Formula, Space group, Theory, Absorption cross section per unit volume of a small sphere in water from 400 to 700 nm [μm²/μm³], Absorption cross section per unit volume of a small sphere in water from 700 to 1350 nm [μm²/μm³]
Y2Rh5SnSi2, P4/mbm, DFT (r2SCAN), 17, 5.3
Y4SbSe2, Cmcm, r²SCAN+rVV10, 23, 9.2
Lu2Rh2O7, Fd-3m, DFT (r2SCAN), 2.2, 8.4
Pd6SiBi2, Immm, DFT (r2SCAN), 19, 4.6
monoclinic Ga2Sr5Zn5, C2/m, DFT (r2SCAN), 33, 6.1
orthorhombic CuGa2MgSr, Imm2, DFT (r2SCAN), 17, 6.1
Y2RhZn, P4/mmm, DFT (r2SCAN), 23, 7.1
rhombohedral AgAlBa2Mg6, R-3m, DFT (r2SCAN), 18, 4.9
tetragonal Rh5SiZn4, P4/mmm, DFT (r2SCAN), 18, 6.9
NiGeP3, Cc, DFT (r2SCAN), 11, 6.9
hexagonal C2RhSeTi4, P-6m2, DFT (r2SCAN), 13, 5.7
monoclinic Cl2La3Si3, C2/m, r²SCAN+rVV10, 14, 6.4
cubic AuBi2, Pa-3, r²SCAN+rVV10, 11, 3.0
cubic AgAuZnZr, F-43m, DFT (r2SCAN), 19, 5.1
Mg14ZnSb, P-6m2, DFT (r2SCAN), 6.2, 1.7
La4CO3, P2/c, DFT (r2SCAN), 25, 26